Simulation summary

Q: What does GGA-PBEsol give for MnAu2Ag6 [P-1, No. 2] (-1% uniaxial strain along [100])?
A: The cell volume per atom is 16.4 A^3/atom.

Task: estimate the PBEsol+D3 result for In5GaSb5As [P3m1, No. 156].
Answer: E_form -0.09 eV/atom

Q: What does r²SCAN give for LaLuMn2Al6 [Fm-3m, No. 225]?
A: The frequency of the lowest Γ-point optical mode (negative values denote imaginary frequencies) is -27.35 cm^-1.

Task: estimate the GGA-PBEsol result for SnSiO4 [P321].
Answer: calculated band gap 2.27 eV

Task: estimate the SevenNet-0 (machine-learned potential) result for CaLu2O4 [Fd-3m].
Answer: K0 118 GPa

Task: estimate the GGA-PBEsol result for AuAgPd6In4 [P3m1, No. 156].
Answer: extinction coefficient κ (λ = 589 nm) 3.103 and extinction coefficient κ (λ = 193 nm) 1.705

Q: What does r²SCAN give for Sr4ZnO5 [I4] (on the lattice of Ca4ZnO5)?
A: The calculated band gap is 3.63 eV.

Task: estimate the DFT-LDA result for Ga3B5N5As3 [P3m1] (on the lattice of Al3B5N5As3).
Answer: calculated band gap 0.00 eV